Computed values

Calculations on a Cl atom (bonded to 2 Hf of the surface) of reacted GeCl4 (split into Cl3Ge (on Hf and O) and Cl (on Hf)) on clean (1̄11)-oriented monoclinic HfO₂ surface (adsorbed at a surface density of 0.76 × 10¹⁴ per cm²) with r2SCAN ΔSCF on r2SCAN+rVV10 geometries (remark: not checked against measurements; other products may be lower) yield an EB(Cl 2p3/2) − EB(Cl 2p3/2, Cl bonded to Ge in GeCl₄ gas) of -3.01 eV, a Cl 2p3/2 BE shift, initial-state part (reference: Cl bonded to Ge in gas-phase GeCl₄) of -1.56 eV and a final-state effect on the Cl 2p3/2 core-electron binding energy shift from Cl bonded to Ge in gaseous GeCl₄ of -1.45 eV.